When Ba2SnAs4 (space group I-42d, tetragonal) is calculated with r2SCAN, the calculated minimum direct energy gap is 0.72 eV. When CaSi2 (space group P63/mmc) is calculated with r2SCAN, the B_0 is 62 GPa. We ran r2SCAN on Mg2ZnF6 (space group P4_2/mnm, tetragonal) and found that its enthalpy of formation is -3.42 eV per atom. We ran r2SCAN on Ac3GeS2 (space group I4/mmm, tetragonal) and found that its V/N is 30.8 Å3/atom. When Ni4FeO5 (space group I4/m, tetragonal) is calculated with r2SCAN+U, the shear modulus is 95 GPa and the Young's modulus is 247 GPa. When In8Ga7Al16IrO48 (space group P2, monoclinic) is calculated with HSE06, the theoretical density is 5.02 g/cc. We ran r2SCAN, against HSE06's band edges on the point defect H_i in AgHg2InTe4 (space group I-42m, tetragonal) and found that its ΔE_form(H_i, q = +1) at the VBM is 1.01 eV. When the (013) surface plane of Nb2N3 (space group Pnma, orthorhombic) is calculated with LDA, the work function is 4.72 eV. We ran r2SCAN+rVV10 on Rb2NaLiCa4I12 (space group P2_1/c, monoclinic) and found that its shear modulus is 8 GPa and its Young's modulus is 20 GPa. We ran PBEsol against the same mixture relaxed again on Zn47Cr15Zr2N64 (space group Cm, monoclinic) (compare: mixture) and found that its PBEsol energy relative to the mixture of competing phases is 20 meV per atom. We ran HSE06 on NaTaO2 (space group P63/mmc) and found that its calculated electronic band gap is 2.35 eV. When MnSiN2 (space group Pna2_1, orthorhombic) is calculated with r2SCAN, the shear modulus is 97 GPa and the Young's modulus is 249 GPa.